rigid-ion Morse (force field) run on Ge3SiO8 (C2/m), +2% uniaxial strain along [001] finished: ΔE vs. the undeformed cell = 3.808 meV per atom, applied uniaxial stress (σ > 0 for tension) = 6.621 GPa